| Compound | Space group | Case | Method | Remark | Result |
|---|---|---|---|---|---|
| Hf2C | P-3m1 | - | PET-MAD-S 1.6 (machine-learned potential) | without LO-TO splitting | highest optical phonon frequency at Γ 533 cm-1 |
| Sn5C | I-4m2 | - | PBEsol | - | density of states N(E) averaged over approximately E_F ± 0.2 eV 0.321 states/eV per atom; Drude plasma energy ħω_p averaged over directions 2.938 eV; in-plane Drude plasma frequency 3.220 eV; bare c-axis plasma frequency ω_p,c 2.273 eV; bulk resistivity × MFP, directional mean 33.83 10⁻¹⁶ Ω m²; ρλ figure of merit for basal-plane transport 28.54 10⁻¹⁶ Ω m² |
| Ca2MgN2 | C2/m | (001) in-plane biaxial strain of -0.5% | r2SCAN | - | elastic strain energy 0.437 meV per atom; average in-plane stress (σ_xx + σ_yy)/2 (tensile > 0) -0.810 GPa |
| Al2InP3 | P6_322 | (10-10) in-plane biaxial strain of -1.2% | GFN1-xTB (tight binding) | - | atomic volume 18.5 Å³ per atom |
| Sn2Pt2S7Te | Cm | - | HSE06 | - | min. optical phonon freq. at Γ (imag. as negative) 71.78 cm-1 |
| Sc2HfO5 | C2/c | same cell size and shape as Lu2HfO5 | HSE06 | - | calculated bandgap 5.57 eV |
| Al6BAs7 | R3m | - | r2SCAN+D3(BJ)-ATM | - | ΔE_f -0.43 eV atom⁻¹ |
| CoAu2CuSn2 | Immm | under uniaxial strain of +0.75% in the [100] direction | PBEsol | not the ground state | min. optical phonon freq. at Γ (imag. as negative) 55.19 cm-1 |